Calculated properties

V_O–2H complex near the interface of a-HfO$_{2}$ on a-In$_{3}$GaZn$_{2}$O$_{8}$, distance from interface 2 into the amorphous HfO$_{2}$: 0.0 Å by HSE06 (remark: one site in one model; one charge is only metastable; the glass itself may hold the carrier; the passivant doesn't stay bonded at the defect; a nearby site is lower; a lower state of another sort isn't counted; includes a wider rearrangement of the stack; this method missed its lab check) -> Fermi level above the amorphous In$_{3}$GaZn$_{2}$O$_{8}$ VBM at which charge states +4 and +2 have equal formation energy 2.38 eV
substitutional W on an In site near the amorphous Al$_{2}$O$_{3}$/amorphous In$_{3}$GaZn$_{2}$O$_{8}$ interface, distance from interface 1 into the amorphous In$_{3}$GaZn$_{2}$O$_{8}$: 2.5 Å by TASK (remark: one site in one model; the glass itself may hold the carrier; the same calculation in HSE06 missed its lab check) -> Fermi level above the amorphous In$_{3}$GaZn$_{2}$O$_{8}$ VBM at which charge states +3 and +2 have equal formation energy 1.66 eV